Simulation summary

At the r2SCAN level, the (110) surface of Ta6SnSb (space group Pm-3) (ending in half a plane of SnSb over 2 Ta) shows a surface energy of 2.19 J/m2.